| formula | system | functional | TS distance between the As and Si atoms that become bonded [Å] | TS distance between the H and Si atoms that become bonded [Å] | TS bond length of the As–H bond that is cleaved [Å] | minimum possible magnitude of the imaginary frequency at the saddle point [1/cm] |
|---|---|---|---|---|---|---|
| H-terminated Si(110) except at the reaction site | reaction AsH2C(CH3)3(g) → AsHC(CH3)3* + H* (dissociative adsorption) at two top atoms that face each other across a trough (bare Si and bare Si), 1.25 nm² surface cell | r2SCAN+rVV10 | 2.83 | 3.17 | 1.51 | 45 |